Calculations on the initial uptake of HfCl4 after the inhibitor hexafluoroacetylacetone (enol) (100 Pa; a full layer wherever it stays) on bare Cu(111) versus amorphous SiO2 with 4.1 OH per nm² (precursor at 10 Pa) with transition-state theory on r²SCAN+rVV10 (no better than guessing on published processes) (remark: this method missed its lab check on sticking probabilities; first steps on ideal surfaces, not a film's selectivity; one patch of a glass that a learned potential made; the slab has a lower form; this approach missed its lab check on selectivity; uptake on Cu(111) is rough) yield a log10 of the uptake rate ratio of Cu(111) to SiO$_2$ at 150 °C of -6.6, a log10 of the uptake rate ratio of Cu(111) to SiO$_2$ at 250 °C of -5.8 and a log10 of the uptake rate ratio of Cu(111) to SiO$_2$ at 350 °C of -5.8.